A neutral La antisite on the Zn site (LaZn) in La4CuZn (P4/mmm, #123) (24-atom cell) was studied in r²SCAN, where its density of states within about 0.4 eV of the Fermi energy equals 1.271 states/eV per atom. Ti2AgAl3 (Amm2, #38) was studied in SCAN+rVV10, where its density of states within about 0.4 eV of the Fermi energy equals 0.523 states/eV per atom, its spin polarization near EF equals -2.36 % and its largest atomic spin magnetic moment equals 0.562 Bohr magnetons. Within HSE06, a neutral Zn vacancy (6-fold site) in SrZn2In (R3m) (32-atom cell) is found to have a density of states within about 0.4 eV of the Fermi energy of 0.416 states/eV per atom. Within r²SCAN+rVV10, a neutral Ru antisite on the Li site (RuLi) in LiCa2RuO6 (P21/c, #14) (40-atom cell) is found to have a density of states within about 0.4 eV of the Fermi energy of 0.252 states/eV per atom, a spin polarization near EF of 94.61 %, a total magnetization of the cell of 11 Bohr magnetons and a largest atomic spin magnetic moment of 1.661 Bohr magnetons. S at the N position (SN) (site 1 of 4) in InAl2N2As (Cm, #8) (1 in 12) was studied in HSE03, where its density of states within about 0.4 eV of the Fermi energy equals 0.071 states/eV per atom. Within v2-sregTM, Ti at the Al position (TiAl) in FeAl (iron monoaluminide) (Pm-3m, #221) (1 in 16) is found to have a density of states within about 0.4 eV of the Fermi energy of 1.042 states/eV per atom, a spin polarization near EF of -62.14 %, a total magnetization of the cell of 9.648 Bohr magnetons and a largest atomic spin magnetic moment of 0.979 Bohr magnetons. A neutral Ge vacancy (VGe) in BaAuAl2Ge (I4mm, #107) (25-atom cell) was studied in MVS, where its density of states within about 0.4 eV of the Fermi energy equals 0.356 states/eV per atom. As substituting for Al (site 1 of 2) in D022 TiAl3 (I4/mmm) (1 in 27) was studied in HSE06, where its density of states within about 0.4 eV of the Fermi energy equals 0.287 states/eV per atom. Within LDA, Ag8CuIn5 (P3m1, #156) is found to have a density of states within about 0.4 eV of the Fermi energy of 0.302 states/eV per atom. YSc2Rh3 (P4/mmm, #123) was studied in LDA, where its density of states within about 0.4 eV of the Fermi energy equals 0.469 states/eV per atom. Within r²SCAN, a neutral Pt vacancy (VPt) in PtAl4Si (R-3m, #166) (24-atom cell) is found to have a density of states within about 0.4 eV of the Fermi energy of 0.294 states/eV per atom. Ta at the Ca position (TaCa) (4-fold site) in Ca5Pd2 (P-1, #2) (1 in 20) was studied in PBEsol, where its density of states within about 0.4 eV of the Fermi energy equals 0.731 states/eV per atom. Hg at the In position (HgIn) in Sr2Cu3InGe4 (P-4m2, #115) (1 in 4) was studied in LDA, where its density of states within about 0.4 eV of the Fermi energy equals 0.331 states/eV per atom. A neutral native Bi interstitial (Bi_i) in Pd8In2Bi (P4/mmm, #123) (33-atom cell) was studied in r²SCAN (remark: doubtful: the average over energy may be far from the value at the Fermi level itself, and can even change the other way), where its density of states within about 0.4 eV of the Fermi energy equals 0.372 states/eV per atom. Within PBEsol, LaYAgAl (P4mm, #99) is found to have a density of states within about 0.4 eV of the Fermi energy of 0.735 states/eV per atom. Rh2In5 (C2/m, #12) was studied in r²SCAN+D3(BJ)-ATM, where its density of states within about 0.4 eV of the Fermi energy equals 0.311 states/eV per atom.